Simulation summary

## deposition of iridium on Ir(100) by thermal ALD cycles of Ir(CF3COCHCOCF3)(CO)2/NH3, doses: 10 Pa for 2 s then 100 Pa for 10 s, with 5 s purges, hfac: hexafluoroacetylacetonate
a mean-field microkinetic model on RPBE//rev-vdW-DF2 (worse than guessing on published processes) results
remark: this model missed its lab check; the model has no sink for the precursor's carbon, so any that stays limits growth; no growth of Ir, with solid C favoured; that may be false, as this functional puts deposition too far uphill; the cycles swing, perhaps falsely, and their mean is taken
net growth per cycle (GPC) of Ir at 400 °C: 0.028 atoms/nm²